{"formula": "SrBiO2Cl", "sg": "Cmcm, No. 63", "case": "positive charge carriers (holes)", "xc": "r2SCAN + SOC", "Seebeck coefficient at 900 K and a carrier concentration of 1e+18 cm⁻³ [uV/K]": 770, "Seebeck coefficient at 900 K and a carrier concentration of 1e+19 cm⁻³ [uV/K]": 572, "Seebeck coefficient at 900 K and a carrier concentration of 1e+20 cm⁻³ [uV/K]": 374, "Seebeck coefficient at 900 K and a carrier concentration of 1e+21 cm⁻³ [uV/K]": 174}
{"formula": "Ca2Ge7O16", "sg": "P-4b2, No. 117", "xc": "r2SCAN", "Ca-projected mean phonon frequency [1/cm]": 222, "Ge-projected mean phonon frequency [1/cm]": 292, "O-projected mean phonon frequency [1/cm]": 498}